Simulation summary

Task: estimate the r²SCAN result for LiSrB3S6 in Cc.
Answer: highest longitudinal piezoelectric constant e 0.16 C/m2, maximum longitudinal piezoelectric strain constant 5.2 pC/N, maximum shear piezoelectric response d_shear 10.3 pC/N, magnitude of the hydrostatic piezoelectric strain constant 2.3 pC/N, largest longitudinal piezoelectric voltage constant 77.2 mV m/N and maximum k_t² 0.6 %

Q: What does r2SCAN+rVV10 and r2SCAN give for cubic MgCd3Te4 in P-43m?
A: The highest longitudinal piezoelectric constant e is 0.13 C/m2, the maximum longitudinal piezoelectric strain constant is 3.3 pC/N, the maximum shear piezoelectric response d_shear is 5.7 pC/N, the magnitude of the hydrostatic piezoelectric strain constant is 0.0 pC/N, the largest longitudinal piezoelectric voltage constant is 39.2 mV m/N and the maximum k_t² is 0.3 %.

Task: estimate the r2SCAN+rVV10 and r2SCAN result for orthorhombic Sr2BiGaS5 in Cmc2_1.
Answer: highest longitudinal piezoelectric constant e 0.26 C/m2, maximum longitudinal piezoelectric strain constant 7.9 pC/N, maximum shear piezoelectric response d_shear 13.5 pC/N, magnitude of the hydrostatic piezoelectric strain constant 1.6 pC/N, largest longitudinal piezoelectric voltage constant 54.8 mV m/N and maximum k_t² 0.3 %

Q: What does r2SCAN+U and PBEsol+U give for YFeSbO6 in P312?
A: The highest longitudinal piezoelectric constant e is 0.42 C/m2, the maximum longitudinal piezoelectric strain constant is 3.4 pC/N, the maximum shear piezoelectric response d_shear is 6.9 pC/N, the magnitude of the hydrostatic piezoelectric strain constant is 0.0 pC/N, the largest longitudinal piezoelectric voltage constant is 20.6 mV m/N and the maximum k_t² is 0.4 %.

Task: estimate the r2SCAN+rVV10 and r2SCAN result for orthorhombic InAlSeS2 in Cmc2_1.
Answer: highest longitudinal piezoelectric constant e 0.26 C/m2, maximum longitudinal piezoelectric strain constant 3.7 pC/N, maximum shear piezoelectric response d_shear 8.6 pC/N, magnitude of the hydrostatic piezoelectric strain constant 0.6 pC/N, largest longitudinal piezoelectric voltage constant 49.6 mV m/N and maximum k_t² 0.5 %

Task: estimate the r²SCAN result for tetragonal Na5Dy4Si4O16F in I-4.
Answer: highest longitudinal piezoelectric constant e 0.16 C/m2, maximum longitudinal piezoelectric strain constant 1.7 pC/N, maximum shear piezoelectric response d_shear 7.2 pC/N, magnitude of the hydrostatic piezoelectric strain constant 0.0 pC/N, largest longitudinal piezoelectric voltage constant 17.2 mV m/N and maximum k_t² 0.1 %

Task: estimate the r²SCAN result for Ba2Si5N8 in Pmn21.
Answer: highest longitudinal piezoelectric constant e 0.19 C/m2, maximum longitudinal piezoelectric strain constant 1.0 pC/N, maximum shear piezoelectric response d_shear 1.7 pC/N, magnitude of the hydrostatic piezoelectric strain constant 0.1 pC/N, largest longitudinal piezoelectric voltage constant 9.0 mV m/N and maximum k_t² 0.1 %

Task: estimate the r2SCAN+rVV10 and r2SCAN result for tetragonal InAlSb2 in I-42d.
Answer: highest longitudinal piezoelectric constant e 0.09 C/m2, maximum longitudinal piezoelectric strain constant 1.3 pC/N, maximum shear piezoelectric response d_shear 2.7 pC/N, magnitude of the hydrostatic piezoelectric strain constant 0.0 pC/N, largest longitudinal piezoelectric voltage constant 10.8 mV m/N and maximum k_t² 0.1 %

Task: estimate the r²SCAN result for orthorhombic LaGaOS2 in Pca2_1.
Answer: highest longitudinal piezoelectric constant e 0.12 C/m2, maximum longitudinal piezoelectric strain constant 1.6 pC/N, maximum shear piezoelectric response d_shear 3.4 pC/N, magnitude of the hydrostatic piezoelectric strain constant 1.0 pC/N, largest longitudinal piezoelectric voltage constant 13.4 mV m/N and maximum k_t² 0.1 %

Q: What does r2SCAN+U and PBEsol+U give for tetragonal Cu2FeSnS4 in P-42m?
A: The highest longitudinal piezoelectric constant e is 0.13 C/m2, the maximum longitudinal piezoelectric strain constant is 1.6 pC/N, the maximum shear piezoelectric response d_shear is 2.9 pC/N, the magnitude of the hydrostatic piezoelectric strain constant is 0.0 pC/N, the largest longitudinal piezoelectric voltage constant is 13.3 mV m/N and the maximum k_t² is 0.1 %.

Task: estimate the r²SCAN result for tetragonal HfZrGe2O8 in I-4m2.
Answer: highest longitudinal piezoelectric constant e 0.03 C/m2, maximum longitudinal piezoelectric strain constant 0.2 pC/N, maximum shear piezoelectric response d_shear 0.4 pC/N, magnitude of the hydrostatic piezoelectric strain constant 0.0 pC/N, largest longitudinal piezoelectric voltage constant 1.2 mV m/N and maximum k_t² 0.0 %

Q: What does r²SCAN give for trigonal TlNO2 in P3_121?
A: The highest longitudinal piezoelectric constant e is 0.14 C/m2, the maximum longitudinal piezoelectric strain constant is 6.9 pC/N, the maximum shear piezoelectric response d_shear is 14.7 pC/N, the magnitude of the hydrostatic piezoelectric strain constant is 0.0 pC/N, the largest longitudinal piezoelectric voltage constant is 40.6 mV m/N and the maximum k_t² is 0.3 %.